{"compound": "lead magnesium niobate", "space_group": "P-3m1, #164", "method": "revPBE", "average volume per atom [Å³ per atom]": 13.8}
{"compound": "TaTi2ZrSi8", "space_group": "Pmm2, #25", "method": "DFT-r2SCAN", "heat of formation [eV/atom]": -0.49}